Compound & Symmetry & experimental value & Method & Remark & E_f [eV per atom] \\
\hline
monoclinic Sn4Se3S5 & Cm, monoclinic & - & r²SCAN+rVV10 & - & -0.53 \\
TaNb3O8 & Pmmm & - & WC & doubtful: it includes the strain energy of another functional's geometry & -2.69 \\
orthorhombic NiNdMg4 & Cmmm, orthorhombic & - & PBE & - & -0.15 \\
Na2TaNbO6 & Fm-3m & - & revPBE & doubtful: it includes the strain energy of another functional's geometry & -2.43 \\
tetragonal hafnium zirconate (HfZrO4) & P-4m2, tetragonal & - & PBE & doubtful: it includes the strain energy of another functional's geometry & -3.48 \\
tetragonal ZrHfGe2O8 & I-4, tetragonal & - & PBE & - & -2.53 \\
cubic perovskite lead metastannate & - & - & LAK & - & -1.73 \\
Pb2ScTaO6 & P4/mmm & - & SevenNet-0 (machine-learned potential) & - & -2.36 \\
orthorhombic ReMo2TaS8 & Pmm2, orthorhombic & - & rev-vdW-DF2 & - & -1.03 \\
trigonal Al2GaNAs2 & P3m1, trigonal & - & PBE & - & -0.29 \\
cubic trizirconium tetranitride (Zr3N4) & I-43d, cubic & - & PET-MAD-S 1.6+D3(BJ) (machine-learned potential) & - & -1.64 \\
hexagonal silicon dioxide (SiO2) & P6322, hexagonal & SiO2 (phase not stated): formation enthalpy = -911 kJ/mol, or -3.15 eV/atom (298 K, crystalline) & LDA & doubtful: it includes the strain energy of another functional's geometry & -3.13 \\
GeSiCSn & R3m & - & r2SCAN & doubtful: it includes the strain energy of another functional's geometry & 0.27 \\
tetragonal NiCoCaP2 & I-4m2, tetragonal & - & MACE-MPA-0 (machine-learned potential) & - & -0.83 \\
Ga2AlAs3 & Cc & - & PET-OMat-S (machine-learned potential) & - & -0.38 \\
h-boron nitride & - & formation enthalpy = -254.4 kJ/mol (hexagonal, 298 K) & PBEsol & doubtful: it includes the strain energy of another functional's geometry & -1.32 \\